Task: estimate the r2SCAN+rVV10 result for a short-circuited Mo(110)/Hf0.5Zr0.5O2(001)/Mo(110) capacitor with a polar Pca2_1 film (8 cation planes thick, ordered alloy, bcc Mo strained to fit the film, abrupt single-domain model, polarization counted from cubic fluorite, with Hf in place of all the outermost cations at its top interface, polarized toward the top interface, at the interface that the polarization points toward) (remark: not checked against measurements).
Answer: areal density of O(film)–Mo(electrode) contacts 11.4 per nm², length of the shortest contact between oxygen in the film and molybdenum in the electrode 2.12 Å, mean contact distance between the film's oxygen and the electrode's molybdenum atoms 2.19 Å, areal density of Hf(film)–Mo(electrode) contacts 27.8 per nm², length of the shortest contact between hafnium in the film and molybdenum in the electrode 2.79 Å and mean contact distance between the film's hafnium and the electrode's molybdenum atoms 3.22 Å